Au(100) + 5.9 Cl/nm² (adsorbed on the bare surface), reaction 1/2 Cl2(g) → Cl(surface), A = 1.34 nm² per surface cell | rev-vdW-DF2//r²SCAN+rVV10 (remark: r2SCAN+rVV10 missed its lab check) | mean energy of reaction for building up this coverage from zero: -1.24 eV | mean energy change of the reaction on going from 3.0 nm⁻² to this coverage: -1.16 eV
initially bare AlN(10-10), after adsorbing 6.5 F per nm², reaction HF(g) → F(surface) + 1/2 H2(g), 0.93 nm² cell | rev-vdW-DF2//r²SCAN+rVV10 (remark: not checked against measurements; a rebuilt layer, which a real surface needn't reach) | mean energy of reaction for building up this coverage from zero: -1.78 eV
Mo(211) + 6.2 N/nm² (adsorbed on the bare surface), reaction 1/2 N2(g) → N(surface), A = 0.97 nm² per surface cell | r²SCAN+rVV10 (remark: this method missed its lab check; r2SCAN+rVV10's magnetism here may be an artefact) | mean energy of reaction for building up this coverage from zero: -1.70 eV | mean energy change of the reaction on going from 4.1 nm⁻² to this coverage: -1.73 eV
diamond(100)-(2×1), with one H on each dimer atom, after replacing 15.8 H per nm² by F, reaction H(surface) + HF(g) → F(surface) + H2(g), A = 1.01 nm² per surface cell | HSE06//r²SCAN+rVV10 (remark: r2SCAN+rVV10 missed its lab check on metals) | mean energy of reaction for building up this coverage from zero: 1.23 eV | mean energy change of the reaction on going from 11.9 nm⁻² to this coverage: 1.59 eV
initially bare ZrN(100), after adsorbing 2.4 O per nm², reaction H2O(g) → O(surface) + H2(g), 0.84 nm² cell | r²SCAN+rVV10 (remark: not checked against measurements; a rebuilt layer, which a real surface needn't reach) | mean energy of reaction for building up this coverage from zero: -1.19 eV
(0001̄) face of 4H-SiC with one H on each top C atom, after adsorbing 1.0 O atoms per nm², reaction 1/2 O2(g) → O(surface), A = 0.98 nm² per surface cell | RPBE//r²SCAN+rVV10 (remark: r2SCAN+rVV10 missed its lab check on metals; a rebuilt layer, which a real surface needn't reach; on the hexagonally stacked one of this polytype's two terraces) | mean energy of reaction for building up this coverage from zero: -1.55 eV
tetragonal SrTiO₃(001) with TiO₂ termination, initially bare, after exchange of 0.8 O/nm², each for 2 Cl, reaction O(surface) + Cl2(g) → 2 Cl(surface) + 1/2 O2(g), A = 1.21 nm² per surface cell | rev-vdW-DF2//r²SCAN+rVV10 (remark: not checked against measurements) | mean energy of reaction for building up this coverage from zero: -1.19 eV
initially bare α-quartz SiO2(0001), closed by siloxane bridges, after replacing 4.9 O per nm² by S, reaction O(surface) + H2S(g) → S(surface) + H2O(g), A = 1.44 nm² per surface cell | rev-vdW-DF2//r²SCAN+rVV10 (remark: not checked against measurements) | mean energy of reaction for building up this coverage from zero: 1.16 eV | mean energy change of the reaction on going from 3.5 nm⁻² to this coverage: 1.03 eV
GaN (101̄0) surface, bare before adsorption, with 4.1 × 10¹⁴ Cl atoms/cm² adsorbed, reaction 1/2 Cl2(g) → Cl(surface), A = 0.99 nm² per surface cell | RPA@PBEsol//r²SCAN+rVV10 (remark: not checked against measurements) | mean energy of reaction for building up this coverage from zero: -1.47 eV
Ge(100)-(2×1):H,OH (one OH and one H per dimer, every OH on the same side of the row) after substituting F for 3.1 OH per nm², reaction OH(surface) + 1/2 F2(g) → F(surface) + 1/2 O2(g) + 1/2 H2(g), A = 1.28 nm² per surface cell | r²SCAN+rVV10 (remark: this method missed its lab check on metals) | mean energy of reaction for building up this coverage from zero: -0.62 eV
rearranged form of fluorinated α-Al2O3(1-102), with terminal F and bridging F, after replacing 3.3 O per nm² by 2 F each, reaction O(surface) + 2 HF(g) → 2 F(surface) + H2O(g), A = 1.22 nm² per surface cell | HSE06//r²SCAN+rVV10 (remark: not checked against measurements; a rebuilt layer, which a real surface needn't reach) | mean energy of reaction for building up this coverage from zero: -1.50 eV | mean energy change of the reaction on going from 2.5 nm⁻² to this coverage: -1.31 eV
initially bare Ag(111), after adsorbing 13.9 F per nm², reaction F(g) → F(surface), 0.86 nm² cell | RPBE//r²SCAN+rVV10 (remark: r2SCAN+rVV10 missed its lab check; a rebuilt layer, which a real surface needn't reach) | mean energy of reaction for building up this coverage from zero: -2.94 eV
initially clean cubic TaN(100) with 2.6 nm⁻² of N replaced, each by 3 F, reaction N(surface) + 3 HF(g) → 3 F(surface) + NH3(g), A = 0.77 nm² per surface cell | rev-vdW-DF2//r²SCAN+rVV10 (remark: not checked against measurements; r2SCAN+rVV10's magnetism here may be an artefact; the starting surface has a lower form) | mean energy change of the reaction on going from 1.3 nm⁻² to this coverage: -4.20 eV
NbN (100) surface, bare before adsorption, with 20.6 × 10¹⁴ H atoms/cm² adsorbed, reaction 1/2 H2(g) → H(surface), A = 0.78 nm² per surface cell | RPBE//r²SCAN+rVV10 (remark: not checked against measurements; a rebuilt layer, which a real surface needn't reach) | mean energy of reaction for building up this coverage from zero: -0.04 eV | mean energy change of the reaction on going from 15.5 nm⁻² to this coverage: -0.12 eV
initially bare W(110), after adsorbing 4.7 S per nm², reaction H2S(g) → S(surface) + H2(g), 0.85 nm² cell | rev-vdW-DF2//r²SCAN+rVV10 (remark: r2SCAN+rVV10 missed its lab check) | mean energy of reaction for building up this coverage from zero: -3.06 eV
I adsorbed on clean Si(111)-2×2 (adatom and rest-atom structure), 7.8 atoms/nm², reaction 1/2 I2(g) → I(surface), A = 1.53 nm² per surface cell | RPBE//r²SCAN+rVV10 (remark: r2SCAN+rVV10 missed its lab check on metals; a rebuilt layer, which a real surface needn't reach) | mean energy of reaction for building up this coverage from zero: -1.06 eV | mean energy change of the reaction on going from 5.2 nm⁻² to this coverage: -0.37 eV
initially bare VN(100), after replacing 3.0 N per nm² by 3 Cl each, reaction N(surface) + 3/2 Cl2(g) → 3 Cl(surface) + 1/2 N2(g), 0.67 nm² cell | rev-vdW-DF2//r²SCAN+rVV10 (remark: not checked against measurements; a rebuilt layer, which a real surface needn't reach; its electronic state is in doubt) | mean energy of reaction for building up this coverage from zero: -4.06 eV
initially bare monoclinic WO3(001), after adsorbing 2.8 HBr per nm², reaction HBr(g) → HBr(surface, split or whole), 1.08 nm² cell | RPBE//r²SCAN+rVV10 (remark: not checked against measurements) | mean energy of reaction for building up this coverage from zero: 0.02 eV | mean energy change of the reaction on going from 1.8 nm⁻² to this coverage: 0.02 eV
HfN (100) surface, bare before adsorption, with 19.6 × 10¹⁴ F atoms/cm² adsorbed, reaction 1/2 F2(g) → F(surface), A = 0.81 nm² per surface cell | rev-vdW-DF2//r²SCAN+rVV10 (remark: not checked against measurements; a rebuilt layer, which a real surface needn't reach; the slab may be too thin) | mean energy of reaction for building up this coverage from zero: -4.49 eV | mean energy change of the reaction on going from 14.7 nm⁻² to this coverage: -4.03 eV
Nb(110) + 6.5 Br/nm² (adsorbed on the bare surface), reaction HBr(g) → Br(surface) + 1/2 H2(g), A = 0.92 nm² per surface cell | r²SCAN+rVV10 (remark: this method missed its lab check) | mean energy of reaction for building up this coverage from zero: -2.86 eV
rearranged form of bare monoclinic ZrO2(001), after adsorbing 5.6 HCl per nm², reaction HCl(g) → HCl(surface, split or whole), 1.07 nm² cell | r²SCAN+rVV10 (remark: not checked against measurements; a rebuilt layer, which a real surface needn't reach) | mean energy of reaction for building up this coverage from zero: -1.76 eV | mean energy change of the reaction on going from 2.8 nm⁻² to this coverage: -1.33 eV